DFT results

Calculations on Nb₁₂PtSn₃ in Pmmm with r2SCAN yield a spectral width of the indefinite-permittivity range of 0.00 eV and an average interband dielectric loss factor ε″ over the 800–2500 nm band of 58.

Calculations on Mg6IrGa2 in P-62m with r2SCAN yield a spectral width of the indefinite-permittivity range of 0.00 eV and an average interband dielectric loss factor ε″ over the 800–2500 nm band of 53.

With r2SCAN, we obtain for CaIn₉Rh₂ in P6/mmm a spectral width of the indefinite-permittivity range of 0.00 eV and an average interband dielectric loss factor ε″ over the 800–2500 nm band of 41.

Calculations on LiTe₃Y₂ in Immm with r²SCAN+rVV10 yield a spectral width of the indefinite-permittivity range of 0.00 eV and an average interband dielectric loss factor ε″ over the 800–2500 nm band of 1.5.

With r2SCAN, we obtain for AgGa₃Pd in C2/m a spectral width of the indefinite-permittivity range of 0.00 eV and an average interband dielectric loss factor ε″ over the 800–2500 nm band of 52.

Calculations on Ca₂GeNi in R3m with r²SCAN+rVV10 yield a spectral width of the indefinite-permittivity range of 0.15 eV and an average interband dielectric loss factor ε″ over the 800–2500 nm band of 25.

Calculations on YCu2AgP2 in P-3m1 with r2SCAN yield a spectral width of the indefinite-permittivity range of 0.06 eV and an average interband dielectric loss factor ε″ over the 800–2500 nm band of 10.

With r2SCAN, we obtain for Ag₂Al₃Zn₈ in P2/m a spectral width of the indefinite-permittivity range of 0.00 eV and an average interband dielectric loss factor ε″ over the 800–2500 nm band of 85.